Computed values

r2SCAN+rVV10 gives an isolated slab with 6 metal-atom layers built from bulk antipolar Pbca HfO2 in the (010) orientation (10.0 × 5.2 × 5.0 Å cell setting, +1.5% equibiaxial strain, adsorbate-free) (remark: not checked against measurements) a spacing between cation layers 1 and 2 (counted from the surface, mean of both faces) of 2.554 Å, a spacing between cation layers 2 and 3 (counted from the surface, mean of both faces) of 2.655 Å and a spacing between cation layers 3 and 4 (counted from the surface, mean of both faces) of 2.571 Å.